Q: What does HSE06 hybrid DFT give for a thin film exposing the (11-20) face of Mg₂LaZn₂Sn₂ (about 9 Å thick (on the ordered crystal's own axes), with Cd for the outermost Mg) (remark: doubtful: the cells may differ in a second way, such as a distortion that only some of them made, so their differences needn't come from the stated change)?
A: The workfunction is 4.07 eV.

Q: What does SCAN+rVV10 give for tantalum on the strontium site in tetragonal perovskite strontium hafnate (1 in 8) (remark: doubtful: it includes the strain energy of another functional's geometry)?
A: The ΔE_sub is 7.89 eV.

Q: What does HSE06 hybrid DFT give for orthorhombic Cs₂RuF₂IBr₃ (Fmm2, No. 42)?
A: The theoretical density is 3.955 g/cm3, the mean NN distance is 2.604 Å, the lattice parameter along the a axis is 10.57 Å, the lattice constant b is 11.40 Å, the unit-cell edge length c is 10.75 Å and the average nearest-neighbor distance for bromine atoms is 2.513 Å.

Task: estimate the DFT (PBEsol) result for bromine on the selenium site in a sheet of Ge₂SeTe (under +0.75% of biaxial strain in its plane, 11.1% Br) (remark: doubtful).
Answer: workfunction 3.41 eV

Q: What does HSE06 hybrid DFT give for a neutral rhodium vacancy (site 1 of 4) in monoclinic Rh₈Pt₃ (C2/m, No. 12) (33-atom cell, Rh-rich) (remark: doubtful: it includes the strain energy of another functional's geometry)?
A: The E_f is 1.41 eV.

Task: estimate the LAK result for the (110) surface of ZnO2 (Pa-3) (8.6 Å film).
Answer: electron affinity (EA) 3.84 eV

Q: What does HSE06 hybrid DFT give for ZrMoO5 (C2/c) (remark: doubtful: it relaxed to a cell whose proportions differ from the given one's by over 8%)?
A: The ΔE_f is -2.57 eV/atom.

Q: What does AM05 give for monoclinic CsRbNa₂Cd₂O₄ (C2, No. 5)?
A: The harmonic mean of the directional hole effective masses is 1.312 m0.

Task: estimate the TM result for tin on the zirconium site (site 2 of 2) in hexagonal Zr₄InC₂Se (P-6m2, No. 187) (1 in 16).
Answer: average DOS within approximately ±0.4 eV of the Fermi level 0.310 states/eV per atom

Q: What does DFT (PBEsol) give for orthorhombic InAlBP₃ (Pmn2₁, No. 31)?
A: The polycrystalline longitudinal sound velocity is 6.610 km s⁻¹, the transverse acoustic velocity v_T in polycrystalline form is 3.771 km s⁻¹ and the Debye temperature Θ_D from the average sound velocity is 472.5 K.

Q: What does vdW-DF2 give for the (11-20) surface of CuZnOS (P3m1) (5.0 Å film)?
A: The average DOS within approximately ±0.2 eV of the Fermi level is 0.797 states/eV per atom.

Task: estimate the SevenNet-0 (machine-learned potential) result for tetragonal MgBeSn₂P₄ (I-4, No. 82).
Answer: bulk modulus B_0 62 GPa

Task: estimate the DFT (PBEsol) result for tetragonal FeRhAl₂ (P4/mmm, No. 123).
Answer: bulk modulus B_0 203 GPa

Task: estimate the PET-OMat-S (machine-learned potential) result for a neutral cobalt vacancy in hexagonal TaMoRh₃Co₃ (P-6m2, No. 187) (24-atom cell, from the pure elements).
Answer: E_f 1.95 eV

Task: estimate the WC result for Ag substituting for Au (next to 2 Au, 3 In and 4 Sb) in Au4In3Sb (Pmm2) (1 in 16).
Answer: average DOS within approximately ±0.4 eV of the Fermi level 0.347 states/eV per atom

Task: estimate the DFT (PBEsol) result for scandium on the titanium site (8-fold site) in hexagonal Ti₅Sb₃ (P6₃/mcm, No. 193) (1 in 20).
Answer: average DOS within approximately ±0.4 eV of the Fermi level 1.035 states/eV per atom, near-E_F spin polarization 3.93 %, total magnetization of the cell 2.638 μ_B and maximum local spin moment 0.184 μ_B

Task: estimate the r2SCAN+SOC result for monoclinic Ag₂HgGeSe₃Te (Cm, No. 8).
Answer: calculated band gap E_g 0.00 eV

Q: What does rev-vdW-DF2 give for a sheet of Mo2STe3 (Pmn21) (2 layers)?
A: The m_e* is 0.65 m0.

Task: estimate the HSE06 hybrid DFT result for a neutral interstitial oxygen atom in orthorhombic In₇GaP₄As₄ (Pmm2, No. 25) (32-atom cell, from the pure elements) (remark: doubtful: it includes the strain energy of another functional's geometry).
Answer: E_f -1.21 eV

Task: estimate the r2SCAN meta-GGA result for monoclinic Ba₂GeO₄ (barium orthogermanate) (P2₁/m, No. 11).
Answer: mean atomic volume 18.0 Å³/atom

Q: What does r2SCAN meta-GGA give for the (100) surface of scandium aluminate perovskite (10.4 Å film)?
A: The E_surf is 1.82 J/m^2.

Task: estimate the DFT (PBEsol) result for the (10-10) surface of hexagonal Ca₂RuGa₃ (P6₃/mmc, No. 194) (14.2 Å film).
Answer: average DOS within approximately ±0.2 eV of the Fermi level 0.589 states/eV per atom

Task: estimate the DFT-LDA result for orthorhombic TaMo₂Si₄ (Amm2, No. 38).
Answer: average DOS within approximately ±0.4 eV of the Fermi level 0.293 states/eV per atom

Task: estimate the rVV10 result for rhombohedral Ge₄TeSe₃ (R-3m, No. 166).
Answer: ΔE_f -0.21 eV/atom